Simulation summary

At the PBEsol at r2SCAN's lattice level, P on Al's site in α-Al2O3 (space group R-3c) (charge -2, C3 symmetry) shows a mean distance from P to 3 O neighbours (for the defect's P) of 1.932 Å.